amorphous InGaZnO4, O atom (bonded to 2 In and 1 Ga; 3.59 Å from the defect) at interstitial H (charge -1; as H on metal; nearest metals Ga at 1.8 Å, In at 1.9 Å, Ga at 2.7 Å, Zn at 3.0 Å and In at 3.1 Å) | LAK on r²SCAN geometries (remark: such values missed their lab check; a learned potential made the glass; usually not the lowest form at this charge) | quadrupole coupling C_Q of ¹⁷O: 5.64 MHz